Computed values

Compound; Case; Theory; Y effective coordination number; Mean interatomic distance from Y to its bonded neighbors [Å]; Al effective coordination number; Mean interatomic distance from Al to its bonded neighbors [Å]; N effective coordination number; Mean interatomic distance from N to its bonded neighbors [Å]
nonpolar layered hexagonal AlN in which the layers are held flat and yttrium substitutes for 25% of the cations by filling neighboring basal layers in sequence; relaxed lattice, Al36Y12N48 simulation cell; r2SCAN+rVV10; 4.4; 2.127; 4.6; 2.035; 4.5; 2.056